With r²SCAN with semicore states, we obtain for an O atom (bonded to 1 In, 1 Ga and 2 Zn at 1.89 to 2.23 Å) in melt-quenched amorphous InGaZnO4 (quench rate 3 K/ps) (defect-free, quenched sample 1) (remark: such values missed their lab check; a learned potential made the glass) a C_Q(¹⁷O) of -2.03 MHz. Calculations on an O atom (bonded to 1 In and 2 Ga; to 2 In and 2 Ga without the defect; 3.30 Å from the defect) at interstitial H (charge +1; as a hydroxyl; nearest metals Ga at 2.4 Å, Ga at 2.6 Å, In at 2.7 Å, Ga at 2.9 Å and Ga at 3.6 Å) in a-InGaO (In:Ga = 1:5) with DFT-r2SCAN (remark: such values missed their lab check; a learned potential made the glass; the sign means little, as η is near 1) yield a C_Q(¹⁷O) of -3.51 MHz and an electric field gradient asymmetry parameter of 0.95. With HSE06 on r²SCAN geometries, we obtain for an O atom (bonded to 4 Zn; 2.98 Å from the defect) at an O vacancy (charge +2; the missing O was bonded to 1 In and 4 Zn; nearest metals Zn at 2.0 Å, Zn at 2.0 Å, In at 2.3 Å, Zn at 2.8 Å and Zn at 2.9 Å) in a-InZnO (In:Zn = 1:3) (remark: such values missed their lab check; a learned potential made the glass) a C_Q(¹⁷O) of -2.61 MHz. Calculations on an O atom (bonded to 1 In, 2 Ga and 1 Zn; to 2 Ga and 1 Zn without the defect; 3.95 Å from the defect) at an O vacancy holding two H (charge 0; as two H on metals; the missing O was bonded to 4 In; nearest metals In at 1.9 Å, In at 2.4 Å, In at 2.6 Å, In at 3.5 Å and In at 3.6 Å) in amorphous 2:1:1 indium-gallium-zinc oxide with HSE06 on r²SCAN geometries (remark: such values missed their lab check; a learned potential made the glass; includes a lasting rearrangement of the glass) yield a C_Q(¹⁷O) of 2.90 MHz. Calculations on an O atom (bonded to 1 In, 1 Ga and 2 Zn; to 1 In, 1 Ga and 1 Zn without the defect; 2.57 Å from the defect) at interstitial H (charge -1; as a hydroxyl; nearest metals Ga at 2.4 Å, In at 2.6 Å, Ga at 2.6 Å, In at 3.0 Å and Zn at 3.1 Å) in amorphous In-Ga-Zn oxide (In:Ga:Zn = 2:3:1) with LAK on r²SCAN geometries (remark: such values missed their lab check; a learned potential made the glass; metals trap two of the electrons, and in HSE06 such forms are almost never as stable as charge +1) yield a C_Q(¹⁷O) of -1.49 MHz. Calculations on an O atom (bonded to 3 In and 1 Zn; 2.84 Å from the defect) at interstitial H (charge +1; as a hydroxyl; nearest metals Zn at 2.4 Å, In at 2.6 Å, Ga at 2.6 Å, In at 2.7 Å and In at 2.8 Å) in amorphous 10:1:1 indium-gallium-zinc oxide with HSE06 on r²SCAN geometries (remark: such values missed their lab check; a learned potential made the glass) yield a C_Q(¹⁷O) of -1.33 MHz. With HSE06 on r²SCAN geometries, we obtain for an O atom (bonded to 4 Zn; 2.87 Å from the defect) at an O vacancy holding two H (charge 0; as two H on metals; the missing O was bonded to 2 Ga and 2 Zn; nearest metals Ga at 1.9 Å, Zn at 2.3 Å, Zn at 2.7 Å, Zn at 3.0 Å and Ga at 3.0 Å) in a-GaZnO (Ga:Zn = 1:1) (remark: such values missed their lab check; a learned potential made the glass; the sign means little, as η is near 1) a C_Q(¹⁷O) of -1.36 MHz. With LAK on r²SCAN geometries, we obtain for an O atom (bonded to 3 Zn; 3.74 Å from the defect) at an O vacancy (charge +2; the missing O was bonded to 4 Zn; nearest metals Zn at 2.3 Å, Zn at 2.7 Å, Zn at 2.8 Å, Zn at 3.4 Å and Zn at 3.7 Å) in amorphous Ga-Zn oxide (Ga:Zn = 1:5) (remark: such values missed their lab check; a learned potential made the glass) a C_Q(¹⁷O) of 3.60 MHz. Calculations on an O atom (neighbours Ga at 1.90 Å (which has 5 O), Zn at 2.09 Å (5 O), In at 2.10 Å (5 O), Zn at 2.12 Å (4 O); 3.79 Å from the defect) at interstitial H (charge -1; as H on metal; nearest metals Zn at 1.6 Å, Zn at 1.9 Å, Zn at 2.8 Å, Zn at 3.0 Å and In at 3.1 Å) in amorphous 2:1:3 indium-gallium-zinc oxide with HSE06 on r²SCAN geometries (remark: such values missed their lab check; a learned potential made the glass; the structure isn't a minimum in HSE06; usually not the lowest form at this charge) yield a C_Q(¹⁷O) of 2.48 MHz and an electric field gradient asymmetry parameter of 0.35. With DFT-r2SCAN, we obtain for an O atom (bonded to 2 In and 1 Ga; 2.95 Å from the defect) at an O vacancy (charge 0; the missing O was bonded to 2 In and 1 Ga; nearest metals Ga at 1.6 Å, In at 2.0 Å, In at 2.6 Å, In at 2.9 Å and In at 3.7 Å) in a-InGaO (In:Ga = 3:1) (remark: such values missed their lab check; a learned potential made the glass) a C_Q(¹⁷O) of 5.83 MHz and an electric field gradient asymmetry parameter of 0.38. With DFT-r2SCAN, we obtain for an O atom (bonded to 1 In, 1 Ga and 1 Zn; 3.40 Å from the defect) at an O vacancy holding one H (charge +1; as H on metal; the missing O was bonded to 2 In, 1 Ga and 1 Zn; nearest metals Ga at 1.7 Å, In at 2.1 Å, In at 2.6 Å, Zn at 2.6 Å and Ga at 3.7 Å) in amorphous 1:3:2 indium-gallium-zinc oxide (remark: such values missed their lab check; a learned potential made the glass) a C_Q(¹⁷O) of 4.96 MHz and an electric field gradient asymmetry parameter of 0.33. With HSE06 on r²SCAN geometries, we obtain for an O atom (bonded to 3 In and 1 Ga at 1.99 to 2.21 Å) in amorphous 4:2:3 indium-gallium-zinc oxide (defect-free, quenched sample 4) (remark: such values missed their lab check; a learned potential made the glass) a C_Q(¹⁷O) of 2.02 MHz.